[DFT (PBEsol)] Mg1 Ni2 Ta1 (P4/mmm): DOS within ~0.2 eV of EF = 0.575 states/eV per atom, avg. Fermi velocity vF = 3.843 10⁵ m/s, Voigt–Reuss–Hill shear modulus = 53.76 GPa, Young's modulus E in the Hill approximation = 139.6 GPa, C11 = 181.7 GPa, C12 = 112.1 GPa